interstitial O at a Σ17 61.9° (1 -5 5)/(-7 -1 1) asymmetric GB in bcc Mo (60 sites prescreened with a machine-learned potential, this one at rank 38 from the most stable, 0.71 solute atoms per square nanometre) was studied in PBEsol (remark: not checked against measurements; may depend on the cell's size), where its energy of segregation from the most favorable bulk Mo site (negative for exothermic segregation) equals -0.75 eV.